Within r2SCAN+rVV10 shifted to the HSE06 gap, La₂SiCl₂ (P3̄m1) is found to have a static refractive index n(0) of 3.29, an ion-clamped dielectric constant of 10.8, an index of refraction at 589 nm of 2.55, a long-wavelength Δn of 0.620, a birefringence at 589 nm of 1.432 and a lowest photon energy with direct absorption coefficient α_dir ≥ 1 μm⁻¹ of 0.90 eV. Within r2SCAN shifted to the HSE06 gap+SOC, Sr2ZnBiSb (Cmc21) is found to have a static refractive index n(0) of 3.48, an ion-clamped dielectric constant of 12.1, an index of refraction at 589 nm of 4.23, a long-wavelength Δn of 0.056, a birefringence at 589 nm of 0.340 and a lowest photon energy with direct absorption coefficient α_dir ≥ 1 μm⁻¹ of 0.65 eV.